Simulation summary

[MS-B86bl] Ru2WTi3, (110) slab, about 9 Å thick, with platinum in place of the outermost ruthenium: work function Φ = 4.43 eV
[r2SCAN+D3(BJ)+SOC] Sn2RuLa5(010) surface in Pbam, 6.2-Å-thick slab: work function Φ = 2.80 eV
[HSEsol] ZnNb2Hf2(110) surface in I4/mmm, 7.0-Å-thick slab: work function Φ = 4.47 eV
[DFT-PBEsol] Al2NiPd6, (001) slab, t_film ≈ 12 Å, surface ∥ parent {110}_tet: work function Φ = 4.94 eV
[DFT-HSE06] Ba4PdCuZn2 in P-6m2, (11-20) surface, 6.7 Å film: work function Φ = 2.52 eV
[DFT-r2SCAN] Ni4Pd3Co(100) surface in I4/mmm, 7.4-Å-thick slab: work function Φ = 4.81 eV
[N12] hafnium diboride, (10-11) slab, about 15 Å thick, with titanium in place of the outermost hafnium: work function Φ = 4.39 eV
[DFT-PBEsol] InTa2Se2S2(100) surface in Imm2, 8.5-Å-thick slab: work function Φ = 4.12 eV
[DFT-PBEsol] NdRh2Ge2 in I4/mmm, (100) surface, 8.2 Å film: work function Φ = 4.05 eV
[DFT-PBEsol] Al3Co2Nb(110) surface in P4/mmm, 8.0-Å-thick slab: work function Φ = 4.61 eV
[rMS-RPBEl] AuAg3 in Cmcm, (110) surface, 9.9 Å film: work function Φ = 4.11 eV
[DFT-HSE06] GaAg2SrGe(100) surface in I4mm, 4.5-Å-thick slab: work function Φ = 3.58 eV
[DFT-r2SCAN] Zn4PdHf(110) surface in P4/mmm, 10.6-Å-thick slab: work function Φ = 4.33 eV
[DFT-HSE06] Pt2Cu in I4/mmm, (001) surface, 11.2 Å film: work function Φ = 5.87 eV
[r2SCAN+SOC] orthorhombic tungsten phosphide(010) surface, 9.7-Å-thick slab: work function Φ = 4.54 eV
[DFT-PBEsol] Sn2InCu(110) surface in P4/mmm, 9.1-Å-thick slab: work function Φ = 4.05 eV
[DFT-PBEsol] Ni2Co2Ru3(010) surface in Cm, 5.1-Å-thick slab: work function Φ = 4.60 eV
[HSEsol] InZnRhSr(11-20) surface in R3m, 8.8-Å-thick slab: work function Φ = 3.46 eV
[DFT-HSE06] Ti3MoRh2 in P-3m1, (10-10) surface, 11.3 Å film: work function Φ = 3.49 eV
[DFT-HSE06] La2Mg6Ge3(10-10) surface in P-62m, 7.1-Å-thick slab: work function Φ = 3.67 eV
[HISS+SOC] Nb4N5(100) surface in I4/m, 3.4-Å-thick slab: work function Φ = 3.02 eV
[SCAN+rVV10] Bi2HgSn2(100) surface in P-1, 13.2-Å-thick slab: work function Φ = 4.41 eV
[optB88-vdW] BiGaPd2Ti2(110) surface in I-42d, 6.5-Å-thick slab: work function Φ = 4.17 eV
[DFT-HSE06] SrAu2Al2 in I4/mmm, (100) surface, 6.5 Å film: work function Φ = 3.53 eV